Computed values

crystal & theory & remark & reaction enthalpy at 298 K [eV] \\
\hline
reaction MoO2F2(g) + 2 NH3(g) → Mo(s) + N2(g) + 2 H2O(g) + 2 HF(g) & ωB97M-V with measured sublimation enthalpies & this method missed its lab check & -0.01 \\